* WSi2N4 on Mo0.75W0.25Se2: HSE06 with r2SCAN's spin-orbit shift computed E_g(bottom layer) 1.78 eV, computed E_g(top layer) 2.73 eV
* monolayer WSTe stacked on monolayer InSe: HSE06 with r2SCAN's spin-orbit shift computed E_g(bottom layer) 2.39 eV, computed E_g(top layer) 1.65 eV
* monolayer CaFI stacked on monolayer GeSe: HSE06 with r2SCAN's spin-orbit shift computed E_g(bottom layer) 1.82 eV, computed E_g(top layer) 5.25 eV
* monolayer GaS stacked on monolayer SnSb2Te4: HSE06 with r2SCAN's spin-orbit shift computed E_g(bottom layer) 0.585 eV, computed E_g(top layer) 3.30 eV
* monolayer GeH stacked on monolayer In2Se3-up: HSE06 with r2SCAN's spin-orbit shift (remark: unreliable, as it has next to no gap) computed E_g(bottom layer) 1.50 eV, computed E_g(top layer) 1.95 eV
* MoSe2 on phosphorene: HSE06 with r2SCAN's spin-orbit shift computed E_g(bottom layer) 1.55 eV, computed E_g(top layer) 1.79 eV
* GaS on TeO2: HSE06 with r2SCAN's spin-orbit shift computed E_g(bottom layer) 3.67 eV, computed E_g(top layer) 3.30 eV
* monolayer ZrNCl stacked on monolayer Mo0.75W0.25S2: HSE06 with r2SCAN's spin-orbit shift computed E_g(bottom layer) 2.06 eV, computed E_g(top layer) 2.88 eV
* monolayer WSeTe stacked on monolayer ZrSe2: HSE06 with r2SCAN's spin-orbit shift (remark: unreliable, as it has next to no gap) computed E_g(bottom layer) 1.08 eV, computed E_g(top layer) 1.49 eV
* monolayer Bi2Se3 stacked on monolayer ZrNCl: HSE06 with r2SCAN's spin-orbit shift computed E_g(bottom layer) 2.88 eV, computed E_g(top layer) 0.915 eV
* TiNBr on HfNCl: HSE06 with r2SCAN's spin-orbit shift computed E_g(bottom layer) 3.37 eV, computed E_g(top layer) 1.60 eV
* monolayer MoSSe stacked on monolayer MoTe2: HSE06 with r2SCAN's spin-orbit shift computed E_g(bottom layer) 1.37 eV, computed E_g(top layer) 1.94 eV
* monolayer SnS stacked on monolayer ZrNI: HSE06 with r2SCAN's spin-orbit shift computed E_g(bottom layer) 1.17 eV, computed E_g(top layer) 2.13 eV
* monolayer MoSi2N4 stacked on monolayer SnSe2: HSE06 with r2SCAN's spin-orbit shift computed E_g(bottom layer) 1.45 eV, computed E_g(top layer) 2.40 eV
* monolayer LaOBr stacked on monolayer MoS2: HSE06 with r2SCAN's spin-orbit shift computed E_g(bottom layer) 2.07 eV, computed E_g(top layer) 5.54 eV
* monolayer GaGeTe stacked on monolayer PdS2: HSE06 with r2SCAN's spin-orbit shift computed E_g(bottom layer) 2.21 eV, computed E_g(top layer) 1.58 eV